crystal	space group	method	result
SrBa2SbO6	Fm-3m	r2SCAN meta-GGA	highest pure quadrupole resonance frequency of oxygen 0.512 MHz
AlBiBa2O6	Fm-3m	r2SCAN meta-GGA	highest pure quadrupole resonance frequency of oxygen 2.22 MHz
double perovskite UMgBa2O6	-	r2SCAN meta-GGA	highest pure quadrupole resonance frequency of oxygen 0.122 MHz
Ba2LuCmO6	Fm-3m	r2SCAN meta-GGA	highest pure quadrupole resonance frequency of oxygen 0.576 MHz
MnSrCs2Cl6	Fm-3m	r²SCAN+U+rVV10	highest pure quadrupole resonance frequency of chlorine 5.50 MHz
NbZrSr2O6	Fm-3m	r2SCAN meta-GGA	highest pure quadrupole resonance frequency of oxygen 0.266 MHz
YbFe4Sb12	Im-3	r2SCAN meta-GGA	highest pure quadrupole resonance frequency of antimony 67.8 MHz
Cs2LiSbCl6	Fm-3m	r²SCAN+rVV10	highest pure quadrupole resonance frequency of chlorine 10.9 MHz
In2Ag2ScYLi2	P-4m2	r2SCAN meta-GGA	highest pure quadrupole resonance frequency of scandium 0.259 MHz; electric field gradient Vzz at Ag -1.03 ×10²¹ V/m²; asymmetry parameter of the electric field gradient at Ag 0.81
Zr4PN2S	P-6m2	r2SCAN meta-GGA	highest pure quadrupole resonance frequency of sulfur 2.69 MHz
HfScBa2S6	Fm-3m	r²SCAN+rVV10	highest pure quadrupole resonance frequency of sulfur 2.38 MHz
FeZnSr2O6	Fm-3m	r²SCAN+U	highest pure quadrupole resonance frequency of oxygen 1.90 MHz